{"formula": "Na6PBi", "sg": "P-6m2", "case": "+2.25% biaxial strain in the (0001) plane, other dimensions held", "xc": "PET-OMAD-S (machine-learned potential)", "elastic strain energy [meV atom⁻¹]": 4.558, "mean in-plane stress (negative in compression) [GPa]": 1.143}
{"formula": "intermetallic Au3Ag2Sn", "sg": "C2/m", "case": "-2.4% biaxial strain in the (001) plane", "xc": "MACE-MPA-0 (machine-learned potential)", "elastic strain energy [meV atom⁻¹]": 9.287, "mean in-plane stress (negative in compression) [GPa]": -3.392}
{"formula": "tin silicide (Sn2Si3)", "sg": "Cm", "case": "+2% biaxial strain in the (001) plane, other dimensions held", "xc": "DFT-PBEsol", "elastic strain energy [meV atom⁻¹]": 9.407, "mean in-plane stress (negative in compression) [GPa]": 2.849}
{"formula": "intermetallic K4AgAuBi2", "sg": "C2/m", "case": "+1% biaxial strain in the (100) plane, other dimensions held", "xc": "SevenNet-0 (machine-learned potential)", "elastic strain energy [meV atom⁻¹]": 0.640, "mean in-plane stress (negative in compression) [GPa]": 0.276}
{"formula": "Pb2Hg2SeTe3", "sg": "Cm", "case": "-1.2% uniaxial strain along [010]", "xc": "SevenNet-0 (machine-learned potential)", "elastic strain energy [meV atom⁻¹]": 0.295, "uniaxial tensile stress (negative in compression) [GPa]": -0.223}
{"formula": "intermetallic Mg10TlIn", "sg": "C2", "case": "-3.6% biaxial strain in the (001) plane, other dimensions held", "xc": "DFT-r2SCAN", "remark": "doubtful", "elastic strain energy [meV atom⁻¹]": 19.62}
{"formula": "mercury zinc telluride (HgZnTe2)", "sg": "P3m1", "case": "+1.5% biaxial strain in the (0001) plane, other dimensions held", "xc": "DFT-PBE", "elastic strain energy [meV atom⁻¹]": 3.694, "mean in-plane stress (negative in compression) [GPa]": 1.207}
{"formula": "Ta2Nb2CN3", "sg": "P3m1", "case": "+1.5% biaxial strain in the (0001) plane", "xc": "PET-OMat-S (machine-learned potential)", "elastic strain energy [meV atom⁻¹]": 9.251, "mean in-plane stress (negative in compression) [GPa]": 8.876}